| compound | system | functional | remark | result |
|---|---|---|---|---|
| BH₃ on the (111) surface of iridium | - | rev-vdW-DF2 | - | ΔE_ZPE upon adsorption -0.01 eV; total net Bader charge summed over the adsorbate atoms 0.02 e; adsorbate-induced work function change, one adsorbate per 1.03 nm² -0.34 eV; maximum harmonic vibrational wavenumber of the adsorbate 1781 1/cm |
| clean (110) facet of W | MoF6 adsorbed on a full inhibitor layer of acetic acid (bound by AcOH → C2H3O2* + ½ H2; 7.4 per nm²), less one molecule per cell,, lateral cell area: 1.48 nm² | transition-state theory on optB88-vdW//r2SCAN+rVV10 | not checked against measurements; each molecule is taken to wait as the bound ion; the adsorbed precursor is ionized, so this holds only at about one per cell; with estimated vibrations | Arrhenius activation energy of molecular desorption at 400 °C 1.66 eV; base-10 logarithm of the rate constant for desorption of the intact molecule in s⁻¹ at 250 °C -0.7; base-10 logarithm of the rate constant for desorption of the intact molecule in s⁻¹ at 400 °C 2.9; base-10 logarithm of the rate constant for desorption of the intact molecule in s⁻¹ at 550 °C 5.1 |
| Si0.5Ge0.5(100)-(2×1), with one H on each dimer atom, then modified (H replaced by F: 1.6 per nm²) | recoil ejection of F from the surface, kick along the outward normal to the F atom, which has 1 F-Si bond to the surface and is outermost, 1.22 nm² cell at 0 K | r2SCAN+rVV10 on r2SCAN geometries | not checked against measurements | energy to remove a neutral F atom to infinity without relaxation 5.89 eV |
| N_O defect in a-In-Ga-Zn-O with a cation ratio of In:Ga:Zn = 10:1:1 | at an O position whose bonds measured 1.84 and 1.86 Å to Ga and 1.94 Å to Zn before the defect was introduced | HISS | a learned potential made the glass; not checked against measurements, and a related check on crystals missed; a single hole may be bound too weakly; one site in one model; includes a lasting rearrangement of the glass | donor ionization energy (+/0) 0.51 eV; acceptor level (0/−) below Ec 0.28 eV; donor level (+/0) above Ev 2.49 eV; acceptor ionization energy (0/−) 2.71 eV |
| reaction NiCl(NH₂)(g) + e⁻ → Ni(NH₂)⁺(g) + Cl⁻(g) + e⁻ | - | CCSD(T)//ωB97X-D3(BJ) | not checked against measurements | thermodynamic threshold (T = 0 K) 8.31 eV |
| α-cristobalite SiO₂(101) surface with a single-silanol density of 4.9 nm⁻² | reaction O-MoCl4* + Si2H6 → O-MoHCl3* + SiH2(SiH3)Cl (ligand swap with a co-reactant; following O-H* + MoCl5 → O-MoCl4* + HCl; the grafted Mo is bonded to one O of the surface), 1.63 nm² slab cell | r2SCAN+rVV10 | not checked against measurements | activation energy with respect to the adsorbed reactant 0.65 eV; ETS relative to separated reactants 0.33 eV; reverse reaction barrier relative to the adsorbed product state 0.83 eV; energetic span of the reaction path, desorption included (largest rise from any state to a later one) 0.65 eV |
| amorphous TiO₂ with 4.1 OH/nm² | reaction O-H* + MoCl5 → O-MoCl4* + HCl at a full inhibitor layer of aniline (bound by aniline + OH* → C6H6N* + H2O; 2.7 per nm²), less one molecule per cell,, lateral cell area: 1.46 nm² | rev-vdW-DF2//r2SCAN+rVV10 | not checked against measurements; from a constrained structure, not a true saddle; its electronic state is in doubt; one patch of a glass that a learned potential made; the products lie above the transition state | ETS relative to the separated reactants -0.81 eV; TS energy on the inhibited surface relative to that on the uninhibited surface, each at its best site -0.10 eV |
| amorphous form of Ga₂O₃ | H atom (neighbours Ga at 1.58 Å (which has 4 O); nearest O at 2.46 and 2.58 Å) at interstitial H (charge -1; as H on metal; nearest metals Ga at 1.6 Å, Ga at 2.5 Å, Ga at 2.6 Å, Ga at 2.8 Å and Ga at 3.7 Å) | LAK on r2SCAN geometries | such values missed their lab check, which had only other elements; a learned potential made the glass; usually not the lowest form at this charge; includes a lasting rearrangement of the glass | ²H quadrupole coupling constant C_Q 0.067 MHz; quadrupolar asymmetry parameter ηQ 0.10 |
| adsorbate-free Ge(100)-p(2×2) with tilted Ge–Ge dimers | etch step COF2(g) → COF (on 1 Ge) + F (on 1 Ge) (COF2 breaking its C-F bond), periodic slab with a lateral area of 1.28 nm² | transition-state theory on RPBE//r2SCAN+rVV10 | not checked against measurements | base-10 logarithm of the reaction rate in s⁻¹ per unoccupied site, starting from the gaseous reactant at 1 Torr and 25 °C -7.8; base-10 logarithm of the reaction rate in s⁻¹ per unoccupied site, starting from the gaseous reactant at 1 Torr and 250 °C -4.4; base-10 logarithm of the reaction rate in s⁻¹ per unoccupied site, starting from the gaseous reactant at 1 Torr and 600 °C -2.3 |
| gaseous In(OMe)3⁺ | doublet, cation of: trimethoxoindium | ωB97X-D3(BJ) | - | zero-point vibrational energy (ZPVE) 3.319 eV |
| gas-phase dissociation GaMe(OMe) → Ga(OMe) + CH3 | - | r2SCAN-D4//ωB97X-D3(BJ) | not checked against measurements | dissociation energy at 0 K 0.90 eV |
| oxygen vacancy in TiN(001)/monoclinic ZrO₂(010)/TiN(001) capacitor stack with 5.5 nm⁻² of additional oxygen | monoclinic ZrO₂ region, 6.7 Å away from the last atomic plane of the electrode at interface 2, bonded to 3×Zr, 9.2×10¹³ cm⁻² | LAK | one site in one model; a lone defect's would differ; not checked against measurements | defect formation energy for electrons exchanged with the electrode Fermi level, with respect to O₂ molecules 5.70 eV; ΔE_scav for this O taking an inner N site of the electrode, with the N displaced towards or into the interface, negative if favorable 5.01 eV; O scavenging energy, site to pre-existing electrode N vacancy (negative if favorable) 0.97 eV; reaction energy for moving this site's oxygen atom to the nearer interface (negative = exothermic) 3.75 eV |